First-principles data

formula, system, functional, remark, "segregation energy relative to the film centre, negative if favourable [eV per Sm]"
isolated TiO2(101) slab of 6 cation layers cleaved from bulk anatase (I41/amd), "2×1 lateral cell (39 Å²), no adsorbates, 2 substitutional Sm at Ti sites and 1 V_O, dopants in the subsurface cation layer", LDA on r²SCAN+rVV10 geometries, the same calculation in r2SCAN+rVV10 missed its lab check, -0.194